Within PBEsol ΔSCF on r2SCAN+rVV10 geometries, a surface Co atom (bonded to 9 Co, and to O and C of the adsorbate; 0.1 Å above the adsorbate-free surface's top heavy atom; one of 3 alike) beside intact adsorbed W(CO)6 on Co(0001) (clean surface) (adsorbate coverage of 1.19 per nm²) (remark: its lab check passed, but had no case like this; its calibration, in a metal, may not carry over; at best metastable, as a reacted form is lower; about the mean of a spin-split line) is found to have a Co 2p3/2 core-level binding energy relative to E_F (calibrated against one experimental peak) of 778.16 eV.

hexagonal WS2 (2H, P63/mmc) with 6.25% I occupancy of the S site (2.3×10²¹ I atoms/cm³) (bulk layered material, ordered neutral dopants, lattice constants fixed at pristine r2SCAN+rVV10 values, SOC neglected) was studied in LAK on r2SCAN+rVV10 geometries (remark: the same calculation in HSE06 missed its lab check; the sampled k-points may miss some valleys), where its electron optical mass equals 0.585 m0 and its unscreened plasma energy ħω_p equals 2.33 eV.

Within RPBE//rev-vdW-DF2, the reaction Co(acac)2(g) + 4 SiH3Cl(g) → CoSi2(s) + 3/2 CH3CCC(CH3)O(g) + 2 SiCl2(g) + 5/2 CO(g) + 17/2 H2(g) (acac: acetylacetonate) (remark: this method missed its lab check, putting depositions too far uphill) is found to have an electronic energy of reaction of 6.88 eV, a Δ_rG at 200 °C, p_i = 1 bar for every gas of -0.53 eV, a Δ_rG at 300 °C, p_i = 1 bar for every gas of -1.85 eV and a Δ_rG at 400 °C, p_i = 1 bar for every gas of -3.18 eV.

Within r2SCAN+rVV10, a shorted capacitor of wurtzite Al0.67Sc0.33N (0001) between Pt(111) electrodes (8 cation planes thick, ordered alloy with zigzag chains of the rarer cation, fcc Pt strained to fit the film, abrupt single-domain model, with Ta in place of the metal of the electrode's first plane at its top interface, polarized away from the top interface, planes counted from the interface that the polarization points away from) (remark: not checked against measurements; an electrode reconstructed) is found to have a DOS at the Fermi level in cation layer 7 of 0.0098 per eV per cation and a DOS at the Fermi level in cation layer 8 of 0.020 per eV per cation.

gaseous CrO2(OH) (name: hydroxodioxochromium) was studied in G0W0@ωB97X-D3(BJ)//ωB97X-D3(BJ) (remark: not checked against measurements), where its vertical ionization energy from occupied level 7 (counted from the HOMO, degenerate levels as one) equals 14.1 eV, its vertical ionization energy from occupied level 8 (counted from the HOMO, degenerate levels as one) equals 14.6 eV, its vertical ionization energy from occupied level 9 (counted from the HOMO, degenerate levels as one) equals 14.9 eV, its vertical ionization energy from occupied level 10 (counted from the HOMO, degenerate levels as one) equals 15.1 eV, its vertical ionization energy from occupied level 11 (counted from the HOMO, degenerate levels as one) equals 18.1 eV and its vertical ionization energy from occupied level 12 (counted from the HOMO, degenerate levels as one) equals 28.7 eV.

Within transition-state theory on RPBE with PBEsol's prefactor, one adsorbed Al atom on a (0001)-oriented Ti substrate compressed by 3% along both in-plane directions (remark: not checked against measurements; probably depends on the cell's size; the clean slab's structure differs between functionals; only a scale, as the barrier is under 3 kT) is found to have a single-path hopping rate in the most favourable direction at 25 °C of 2e+12 s⁻¹, a single-path hopping rate in the most favourable direction at 100 °C of 2.3e+12 s⁻¹, a single-path hopping rate in the most favourable direction at 250 °C of 2.7e+12 s⁻¹ and a single-path hopping rate in the most favourable direction at 400 °C of 3e+12 s⁻¹.

The etch reaction LaCl3(s) + 2 H2O(g) → LaCl(OH)2(g) + 2 HCl(g) of LaCl3 bulk phase (P63/m) was studied in rev-vdW-DF2//r2SCAN+rVV10 (remark: only r2SCAN+rVV10 has a lab check's verdict), where its overall reaction energy, normalised to the number of atoms removed equals 4.23 eV.

Ca incorporated on the Ga sublattice adjacent to Ge incorporated on the Ga sublattice in α-gallium nitride (charge +1, spin 1/2, about C1 symmetry, nucleus: Ga with 4 N at 1.92 to 1.98 Å, 1.98 Å from the atom with the most spin) was studied in DFT-HSE06 (remark: the isotropic part lacks core polarization), where its ⁶⁹Ga A-tensor eigenvalue of least magnitude equals -78.2 MHz, its intermediate-magnitude principal value of the ⁶⁹Ga hyperfine tensor equals -81.8 MHz and its largest-magnitude principal value of the ⁶⁹Ga hyperfine tensor equals -86.2 MHz.

A Zn atom (bonded to 4 O; 3.05 Å from the defect) at an O vacancy holding one H (charge -1; as H on metal; the missing O was bonded to 1 In, 1 Ga and 1 Zn; nearest metals Zn at 1.5 Å, Ga at 1.8 Å, In at 2.0 Å, Ga at 2.7 Å and Zn at 3.5 Å) in a-In–Ga–Zn–O with cation ratio In:Ga:Zn = 2:1:1 was studied in HSE06 on r2SCAN geometries (remark: such values missed their lab check; a learned potential made the glass; the structure isn't a minimum in HSE06; it may ionize in a larger cell; metals trap two of the electrons, and in HSE06 such forms are almost never as stable as charge +1), where its ⁶⁷Zn C_Q equals 22.0 MHz.

Within DFT-r2SCAN, an H atom (neighbours Ga at 1.52 Å (which has 4 O); nearest O at 2.35 and 2.52 Å) at an O vacancy with one H 2.5 Å away (charge 0; as H on metal; the missing O was bonded to 3 Ga; the metals nearest to the vacant site are Ga at 1.8 Å, Ga at 1.8 Å, Ga at 2.5 Å, Ga at 3.1 Å and Ga at 3.4 Å) in non-crystalline Ga2O3 (remark: a learned potential made the glass; this form is never the stable one in HSE06) is found to have a s-orbital spin population in the atom's PAW sphere of 0.008 electrons.

gaseous P(vinyl)3 (name: trivinylphosphine) was studied in G0W0@ωB97X-D3(BJ)//ωB97X-D3(BJ), where its vertical ionization energy from occupied level 13 (counted from the HOMO, degenerate levels as one) equals 18.8 eV and its vertical ionization energy from occupied level 14 (counted from the HOMO, degenerate levels as one) equals 19.4 eV.

Within DFT-PBEsol, the band of the rock of CH3 bonded to Si (the highest in wavenumber of 3 such; 3 modes per cell) at the reacting site after the step O-H* + SiMe3(NMe2) → O-SiMe3* + HNMe2 on Si0.5Ge0.5(100) surface with OH on the dimer Si and H on the dimer Ge, in a zigzag pattern along each row (supercell cross-section 1.2 nm²) (remark: one random arrangement of the alloy; the product may have lower forms) is found to have an ω_harm (intensity-weighted mean) of 837 cm^-1.

the fifth transition state in the aqueous cleavage of the Ge-O bond of GeF3-OSi(OH)3 (a cluster model of a silicate of Ge) by water (3 further explicit waters, in pure water, associative path; at this point: Ge-O breaks and H transfer) was studied in B3LYP-D4/C-PCM, where its Ge–O_LG distance (LG: leaving group) equals 2.761 Å and its absolute value of the imaginary frequency equals 37 cm^-1.

A Ga atom (neighbours O at 1.81, 1.82, 1.83 and 2.00 Å; nearest metal In at 2.96 Å; 2.51 Å from the defect) at interstitial H (charge +1; as a hydroxyl; nearest metals Zn at 2.3 Å, Ga at 2.5 Å, Ga at 2.6 Å, In at 2.6 Å and In at 2.9 Å) in a-In–Ga–Zn–O with cation ratio In:Ga:Zn = 2:1:3 was studied in HSE06 ΔSCF on r2SCAN geometries (remark: not checked against measurements; a learned potential made the glass; without the cell's charged background, about 0.2 eV higher per unit of positive charge), where its Ga 2p binding energy relative to the average for gallium in the defect-free film equals -0.17 eV.

Within DD-PBE0, interstitial O in amorphous InGaZnO4 of low density (5.24 g/cm³) (at a site where it rests at charge 0 as a peroxide ion, with O bonded to Zn at 1.96 Å, Zn at 2.10 Å, In at 2.23 Å, and O bonded to Zn at 2.01 Å, In at 2.32 Å, Fermi level at the conduction band minimum, against ½O2) (remark: a learned potential made the glass; not checked against measurements, and a related check on crystals missed; one site in one model; a lower form exists) is found to have an E^f (q = -2) of -2.23 eV.

The band of the torsion of OH bonded to Si (one mode per cell) at the reacting site before the step O-H* + SiMe3(OEt) → O-SiMe2(OEt)* + CH4 on amorphous SiO2 with 4.1 OH per nm² (1.5 nm² cell) was studied in rev-vdW-DF2 (remark: not checked against measurements; one small patch, and a learned potential made the glass; less sure, as it couples to atoms that were held), where its IR intensity per cell from the dynamic dipole normal to the surface equals 18 km/mol.

Within r2SCAN+rVV10, a wurtzite Al0.67Sc0.33N(0001) film sandwiched between Ti-terminated TiN(111) electrodes under short-circuit conditions (8 cation planes thick, ordered alloy with zigzag chains of the rarer cation, rock-salt TiN strained to fit the film, abrupt single-domain model, with Nb in place of the metal of the electrode's first plane at its top interface, polarized toward the top interface, planes counted from the interface that the polarization points away from) (remark: not checked against measurements; the electrode is strained by up to 5.6%) is found to have a DOS at the Fermi level in cation layer 1 of 0.093 per eV per cation, a DOS at the Fermi level in cation layer 2 of 0.011 per eV per cation, a DOS at the Fermi level in cation layer 3 of 0.0014 per eV per cation, a DOS at the Fermi level in cation layer 4 of 0.00017 per eV per cation, a DOS at the Fermi level in cation layer 5 of 0.00025 per eV per cation and a DOS at the Fermi level in cation layer 6 of 0.0011 per eV per cation.

Within r2SCAN ΔSCF on r2SCAN+rVV10 geometries, a C atom (in C3H9Si; bonded to 3 H and Si; one of 3 alike) of reacted SiMe3Cl (split into C3H9Si (on O) and Cl (on In)) on OH-terminated bixbyite In2O3(111) with a bridging OH density of 3.4 nm⁻² (adsorbate coverage of 0.56 per nm²) (remark: its lab check passed, but had no case like this; other products may be lower) is found to have a C 1s binding energy (referenced to the vacuum level of the adsorbate-free surface, calibrated to one measured line) of 287.88 eV.

Within HSE06 + a hydrogenic model with r2SCAN's band mass, N incorporated on the Te sublattice in monoclinic BiSbTe3 (P2/m, #10) (ordered-alloy host, defect on the 2n Wyckoff position with 1 Sb and 2 Bi neighbours (mean distance 3.04 Å)) (remark: an unsure finite-size correction; spin-orbit coupling matters here, and is left out; this method missed its lab check) is found to have an acceptor level (−/0) above E_v of 0.00 eV and an acceptor level (−/0) below E_c of 0.63 eV.

NH2 on a 2×2 InP(100) surface terminated in P dimers, one H per dimer (coverage 0.72 per nm², reacted: NH3 (with H from the surface, unbound)) was studied in HSE06-D3//r2SCAN+rVV10 (remark: not checked against measurements; other products may be lower), where its E_ads for reactive adsorption from the gas phase (negative if exothermic) equals -2.00 eV.

Within DFT (LDA), Ruddlesden-Popper Sr4Ti3O10 with 2 K for Sr and 2 Ta for Ti in 2 formula units (lowest arrangement found, stress-free, space group C2, the ideal Ruddlesden-Popper cell's axes a ≤ b, single domain at 0 K and fixed strain) (remark: the same calculation in r2SCAN+rVV10 missed its lab check; the Ruddlesden-Popper cell can't hold tilts that may lower it; the cell is polar, so this may be a frozen ferroelectric's response) is found to have a smallest principal static dielectric constant ε_s,min of 19.4, an intermediate principal value of the static permittivity tensor of 108 and a maximum principal static relative permittivity of 111.

Within harmonic transition-state theory on RPBE//rev-vdW-DF2, the surface reaction Mo(C6H6)* + O* → Mo* + cyclo[CH(O)CHCHCHCHCH]* at the Mo(321) facet (remark: the barrier may be far too high, as the path may not begin at the reactant's lowest pose; the path's real top is probably higher; only an estimate, as no saddle converged) is found to have a log₁₀(k_−1/s⁻¹), reverse step, per site with θ = 1 for each reacting adsorbate, T = 300 °C of 5.2.

Within rev-vdW-DF2, CH3 on Ru(0001) in the presence of preadsorbed acac (2.5 ligands/nm²) (1.59 nm² cell, acac: acetylacetonate) (remark: this method missed its lab check on clean surfaces) is found to have a binding energy to the surface (negative if bound) of -2.45 eV.

N at a substitutional site in cubic diamond (carbon) (total magnetic moment 0 μB for q = +1 and 1 μB for q = 0) was studied in DD-r2SCAN (remark: such values missed their lab check), where its PL FWHM (0 K, hole capture, initial charge 0) equals 0.55 eV.

tetragonal TiAl3 (titanium trialuminide) (I4/mmm, #139) (D0₂₂, (010)[100] shear, other stress components relaxed) was studied in DFT-r2SCAN, where its strain normal to the shear plane at 1.4% shear strain equals 0.0 %, its strain normal to the shear plane at 3.5% shear strain equals 0.2 %, its strain normal to the shear plane at 7% shear strain equals 0.9 %, its strain normal to the shear plane at 10.5% shear strain equals 1.9 %, its strain normal to the shear plane at 14% shear strain equals 3.3 % and its strain normal to the shear plane at 17.5% shear strain equals 5.0 %.

Be incorporated on the Mg sublattice in rutile magnesium fluoride (μ_i = μ_i(pure element) for every species) was studied in rev-vdW-DF2 with HSE06 band edges (remark: not checked against measurements), where its defect formation energy E^f for a mid-gap Fermi level equals 1.99 eV and its favored charge state for the Fermi level at the gap center equals 0.00 e.

SiH4/Si-terminated NbSi2(10-12) with an Nb precoverage of 16.9 nm⁻² (cell cross-section 1.53 nm^2) was studied in rev-vdW-DF2 (remark: this method missed its lab check on clean surfaces; the surface itself rearranges; the layer rearranges into a lower form than its reference; an adsorbed state may be short-lived; it may split as it lands; the layer is metastable), where its binding energy to the surface (negative if bound) equals -2.32 eV.

Within TASK, N on O's site near the interface of amorphous Al2O3 on amorphous InGaZnO4 (2.5 Å into the amorphous InGaZnO4 from interface 1) (remark: one site in one model; a metastable level in HSE06; the glass itself may hold the carrier; the same calculation in HSE06 missed its lab check) is found to have a thermodynamic transition level ε(0/-1) relative to the valence band maximum of amorphous InGaZnO4 of 0.55 eV.

Within DFT-r2SCAN, N on O's site next to Zr on Sc's site in cubic Sc2O3 (Ia-3) (in its lowest form at each charge) (remark: not checked against measurements) is found to have a donor level (0/+) above E_v of 0.95 eV, a ∂(ε(+1/0) − E_VBM)/∂P of -3 meV/GPa and a d[E_C − ε(+1/0)]/dP of 12 meV/GPa.

An O atom (neighbours Zn at 1.90 Å (which has 4 O), In at 2.10 Å (5 O), In at 2.15 Å (6 O)) in non-crystalline In-Zn oxide of metal composition In:Zn = 2:1 (pristine, quenched model 2, 1 eV broadening, energies calibrated against the measured ZnO peak) was studied in LAK with a full core hole on r2SCAN geometries (remark: not checked against measurements; a learned potential made the glass), where its absolute height of the 1st of 2 peaks in the oxygen K-edge absorption spectrum equals 1.05 Mb and its O K-edge XAS peak cross-section (peak 2 of 2) equals 0.70 Mb.

Within LAK on r2SCAN geometries, an O atom (bonded to 3 Ga at 1.83 to 1.93 Å) in a-In–Ga–Zn–O with cation ratio In:Ga:Zn = 1:4:1 (pristine, quenched model 7) (remark: such values missed their lab check; a learned potential made the glass) is found to have a C_Q (e²qQ/h) of ¹⁷O of 5.70 MHz.

Within ωB97M-V/C-PCM//B3LYP-D4, the Sn(OH)3-NHSn(OH)3 + HF2⁻ reaction in water (Sn–N cleavage, cluster model of an oxidized Sn nitride surface) (plus 3 explicit H2O, etchant conc. 1 M, route beginning with attachment of the incoming group to the metal) (remark: this method missed its lab check; includes the metal's uptake of water; the metal may hold too few waters; forms with a further bridge, which can be much lower, were left out) is found to have a free energy of the product complex with respect to the isolated reactants at 25 °C of -191.2 kJ/mol.